Calculated properties

CH3NC(CH3)NCH2 on Rh(111) was studied in r2SCAN+rVV10//rev-vdW-DF2 (remark: the same calculation in rev-vdW-DF2 missed its lab check on binding energies; the slab's lower magnetic state isn't used), where its harmonic free energy of adsorption at 10 Pa (200 °C) equals -1.97 eV, its harmonic free energy of adsorption at 10 Pa (300 °C) equals -1.67 eV and its harmonic free energy of adsorption at 10 Pa (400 °C) equals -1.37 eV.